Computed values

crystal, symmetry, case, theory, remark, result
Y diffusing along the (101̄1)[12̄10] STGB of hcp Ru, -, -, DFT-PBEsol, the same calculation in r2SCAN missed its lab check, migration barrier of the pair of substitutional Y and a vacancy on Ru sites (along [1-210]) 2.54 eV; migration barrier of the pair of substitutional Y and a vacancy on Ru sites (along [10-1-2]) 3.29 eV
Si₂Ti, Cmcm, "migration of the He interstitial, in the slowest direction, along [010]", r2SCAN + harmonic transition-state theory, "not checked against measurements; the barrier within one plane is at rougher settings; most of the impurity would be trapped at vacancies, so a measured diffusivity would be lower; reaching this path from the most stable site may cost more", log10 of the diffusivity in m²/s (100 °C) -26.8; log10 of the diffusivity in m²/s (400 °C) -16.8; log10 of the diffusivity in m²/s (800 °C) -12.1; activation energy of diffusion (Arrhenius slope at 400 °C) 1.68 eV; log10 of the diffusion prefactor D0 in m²/s (400 °C) -4.2
amorphous ternary oxide containing indium and zinc in a mole ratio of 2 to 1, -, "Zn atom (neighbours O at 1.96, 2.00 and 2.03 Å; H at 1.64 Å; nearest metal Zn at 2.92 Å; 1.64 Å from the defect) at two interstitial H from a split H2 (charge 0; as one H on metal and a hydroxyl; the metals nearest to either H are Zn at 1.6 Å, Zn at 1.7 Å, In at 2.6 Å, Zn at 2.6 Å and In at 2.6 Å)", HSE06 ΔSCF on r2SCAN geometries, not checked against measurements; a learned potential made the glass, core-level Zn 2p binding-energy shift (relative to its element's mean in the defect-free film) 0.44 eV
Mg-doped polar orthorhombic Hf₀.₅Zr₀.₅O₂ (Pca2₁) with Mg on 6.25% of cation sites and charge-compensating vacancies on 3.12% of O sites, -, "(001) film at +2% biaxial strain, one quasi-random Hf15Zr15Mg2O62 cell, uniform polarization reversal through the tetragonal structure", DFT (LDA), not checked against measurements; the tetragonal structure is distorted, "switching barrier 31.4 meV per formula unit; energy of the reversed state relative to the start, with the dopants left in place 3.1 meV per formula unit; spontaneous polarization (half the charge switched along c) 43.7 μC/cm²"
4H-SiC(112̄0) slab with the remaining surface sites capped by H atoms, -, "reaction F* + H* → HF(g) (recombinative desorption) at two bonded surface atoms (Si-F and C-H), 1.07 nm² cell", r2SCAN+rVV10, "its k-points omit Γ, so the gap may be too wide", "lowest unoccupied level of the slab (after the step, with any gaseous product gone, relative to vacuum) -3.04 eV"
monoclinic HfO2, P21/c, "Sn on Hf's site next to W on Hf's site, charge 0, spin 1, about C1 symmetry, nucleus: Sn with 7 O at 2.03 to 2.35 Å, part of the defect, 3.41 Å from the atom with the most spin", PBEsol on HSE06 geometries, -, net spin on the atom (in its Voronoi cell) 0.028 electrons
bare InAs(110), -, "surface In atom (bonded to 3 As, and to F of the adsorbate; 0.4 Å below the adsorbate-free surface's top heavy atom) beside the adsorbed product of the step WF6 → WF5* + F*, coverage 0.64 per nm²", r2SCAN ΔSCF on r2SCAN+rVV10 geometries, "its lab check passed, but had no case like this; the product may have lower forms", core-level In 3d5/2 binding-energy shift (relative to the substrate's own line) -0.07 eV; initial-state part of the In 3d5/2 shift (relative to the substrate's own line) -0.43 eV; final-state (screening) part of the In 3d5/2 shift (relative to the substrate's own line) 0.36 eV
the reaction TaCp(CO)4* + H* → Ta(CO)4* + CpH* on N-terminated ε-TaN(10-11), -, -, harmonic transition-state theory on r2SCAN+rVV10//rev-vdW-DF2, "the same calculation in rev-vdW-DF2 missed its lab check on barriers; only an estimate, as no saddle converged", "log10 of the forward rate constant in s⁻¹ (200 °C, per site at unit coverages) 3.6; log10 of the forward rate constant in s⁻¹ (300 °C, per site at unit coverages) 5.5; log10 of the forward rate constant in s⁻¹ (400 °C, per site at unit coverages) 6.8; log10 of the backward rate constant in s⁻¹ (300 °C, per site at unit coverages) -6.4"
alpha-quartz O₂Si, -, "(Ga_Si–S_O) defect complex, charge +2, spin 1/2, about C1 symmetry, nucleus: Si with 3 O at 1.58 to 1.60 Å and 1 S at 2.35 Å, 2.35 Å from the atom with the most spin", PBEsol on HSE06 geometries, -, net spin on the atom (in its Voronoi cell) 0.003 electrons
a free-standing (0001) film of 10 cation layers cut from wurtzite (P63mc) ZnO, -, "2×2 cell, with 2 × (F⁻ added on the positive face and H⁺ added on the negative face) per 36 Å² cell", one-shot HSE06 on r2SCAN+rVV10 orbitals and geometries, not checked against measurements; sensitive to the arrangement of H; the k-mesh can miss a band edge, "electron affinity (from the bulk band edge, polarization's positive face) 5.62 eV; electron affinity (from the bulk band edge, polarization's negative face) 3.14 eV"
"isolated slab of 7 cation layers cleaved from bulk α-Al₂O₃ (corundum, R3̄c) along the (0001) plane", -, "indexed on a 4.8 × 4.8 × 13.0 Å cell, 2×2 cell, bare, doped with 2 Ca for Al and 1 O vacancy per 78 Å² cell, dopants in the second cation layer", r2SCAN+rVV10, not checked against measurements, solution energy (taking up rock-salt CaO and giving off corundum) 1.506 eV per Ca; change on doping in the vacuum-level step (face near the dopants minus far face) -0.27 eV
"AB-type Ni-on-Ni(111) thermal ALD (A = Ni(acac)2, B = NH₃)", -, "doses: 10 Pa for 2 s then 100 Pa for 10 s, with 5 s purges, acac: acetylacetonate", a mean-field microkinetic model on rev-vdW-DF2 (worse than guessing on published processes), "this model missed its lab check; may miss an oxide, with no Hubbard U; the model has no sink for the precursor's carbon, so any that stays limits growth; saturation is unsure, as dense layers rebuild the surface; self-limited growth", net Ni growth per cycle (400 °C) 2.0 atoms/nm²
rhombohedral perovskite AlLaO₃, -, "Sn_Al, in its lowest form at each charge", DFT-r2SCAN, one charge would lose its carrier to a band; not checked against measurements, transition level above valence band (+1/-1) 4.50 eV
zinc-blende Si₀.₅Ge₀.₅, -, "Co_Si, an ordered alloy, charge 0, spin 1/2, about C3v symmetry, nucleus: Si with 4 Ge at 2.39 to 2.40 Å, 7.84 Å from the atom with the most spin, mean of 3 alike", r2SCAN on HSE06 geometries, may be spin-contaminated, net spin on the atom (in its Voronoi cell) 0.005 electrons
Mo3Al, Pm-3n, "Cr3Si-type structure, in tension along [100], other stresses relaxed", DFT-r2SCAN, past the first instability in r2SCAN, "transverse strain (perpendicular to the load and to [010], at 20% tensile strain) -3.2 %; transverse strain (perpendicular to the load and to [010], at 22.5% tensile strain) -3.6 %; transverse strain (perpendicular to the load and to [010], at 25% tensile strain) -3.9 %; transverse strain (perpendicular to the load and to [010], at 27.5% tensile strain) -4.1 %; transverse strain (perpendicular to the load and to [010], at 30% tensile strain) -4.4 %; transverse strain (perpendicular to the load and to [010], at 32.5% tensile strain) -4.7 %"
one Ti adatom on freestanding perfect 1H-MoS₂ monolayer with the in-plane lattice expanded by 6% biaxially, -, -, rev-vdW-DF2 on r2SCAN+rVV10 geometries, "not checked against measurements; may not be converged; a trap on the path costs more to leave; the highest hop lies on one face, not in the crossing; this method shows no barrier at that structure", barrier to pass through the sheet from where it lands -0.01 eV
beta-N₄Si₃, -, "(Si_N–Hᵢ) defect complex, on the N site with 3 Si neighbours at a mean 1.74 Å, net spin 1 μB at charge -1 and 0 μB at charge -2, in a metastable form at charge -1", HISS, one charge is never the lowest (negative U); the pair isn't bound at some charges; such values missed their lab check, "relaxation energy (charge -1, from the geometry of charge -2) 1.15 eV; Huang Rhys factor (charge -1, from the geometry of charge -2) 34; effective phonon energy (charge -1, along the -1/-2 configuration coordinate) 29 meV; relaxation energy (charge -2, from the geometry of charge -1) 1.49 eV; Huang Rhys factor (charge -2, from the geometry of charge -1) 38; effective phonon energy (charge -2, along the -1/-2 configuration coordinate) 35 meV"
Ga vacancy point defect near the junction of GaN(0001) and Al₀.₅Ga₀.₅N lattice-coherent with it in the plane, -, "3.6 Å into the GaN from interface 1, the Ga face, (0001), of GaN against Al0.5Ga0.5N, at a site bonded to 4 N", DFT-HSE06, one site in one model; the defect moves or rebonds away from this site; this method missed its lab check, isotropic N-14 hyperfine coupling of the atom with the most spin (charge state +2) 67.0 MHz
reaction Al(CH3)3* → Al(CH3)2* + CH3* on Al-terminated γ-TiAl(110) precovered with 8.8 Cl per nm², -, 1.37 nm² cell, harmonic transition-state theory on r2SCAN+rVV10//rev-vdW-DF2, the same calculation in rev-vdW-DF2 missed its lab check on clean surfaces' barriers; the layer has a lower arrangement that the search missed; the surface itself rearranges; counts from the reactant's rearranged layer; the search may have missed a lower arrangement of the layer; may include a further rebuilding of the surface; the layer is metastable; any barrier to entering the layer is left out; the slab's lower magnetic state isn't used, "log10 of the reaction probability per collision from the gas (300 °C, if the layer doesn't block it) -3.3"
amorphous Ga-Zn oxide (Ga:Zn = 1:5), -, "Zn atom (bonded to 3 O; 3.47 Å from the defect) at interstitial H (charge -1; as H on metal; nearest metals Zn at 1.7 Å, Zn at 1.8 Å, Zn at 2.8 Å, Zn at 3.3 Å and Zn at 3.4 Å)", DFT-r2SCAN, such values missed their lab check; a learned potential made the glass; usually not the lowest form at this charge, quadrupole coupling C_Q of ⁶⁷Zn 48.2 MHz; field-gradient asymmetry η 0.17
"dissociation of adsorbed MoOCl₄ into adsorbed MoOCl₃ and Cl on the O-covered, Si-terminated Mo₃Si(110) surface (14.8 O nm⁻²)", -, 1.35 nm² cell, RPBE//rev-vdW-DF2, "the layer has a lower arrangement that the search missed; the surface itself rearranges; the layer rearranges into a higher form than its reference, and a lower one may exist; any barrier to entering the layer is left out", energy of the transition state relative to the gas-phase reactant 1.91 eV
amorphous ternary oxide containing indium and gallium in a mole ratio of 1 to 5, -, "O atom (bonded to 3 Ga; 3.31 Å from the defect) at an O vacancy with one H 4.1 Å away (charge +1; as H on metal; the missing O was bonded to 3 Ga; the metals nearest to the vacant site are Ga at 2.2 Å, Ga at 2.6 Å, Ga at 2.9 Å, Ga at 3.1 Å and Ga at 3.1 Å)", DFT-r2SCAN, "not checked against measurements; a learned potential made the glass; without the cell's charged background, about 0.2 eV higher per unit of positive charge; with the core hole its sign may differ", initial-state O 1s binding-energy shift (relative to its element's mean in the defect-free film) 0.86 eV; initial-state O 1s binding-energy shift (relative to the same atom without the defect) -0.08 eV
gas-phase reaction SiH₂ClOH + H₂O → SiH₂(OH)₂ + HCl, -, -, CCSD(T)//ωB97X-D3(BJ), the same calculation in ωB97M-V missed its lab check on activation energies, "activation enthalpy at 298 K (from separated reactants, singlet path) 69.6 kJ/mol"
the reaction SiH2I2* → SiHI2* + H* on Si-terminated TaSi2(10-12) precovered with 7.9 CH3O per nm², -, 1.53 nm² cell, harmonic transition-state theory on rev-vdW-DF2, "this method missed its lab check on clean surfaces' barriers; the surface itself rearranges; the layer rearranges into a lower form than its reference; the layer has a lower arrangement that the search missed; counts from the reactant's rearranged layer; the top may be too high, as its layer is in a higher form than the reactant's; the search may have missed a lower arrangement of the layer; may include a further rebuilding of the surface", "log10 of the backward rate constant in s⁻¹ (300 °C, per site at unit coverages) 0.2"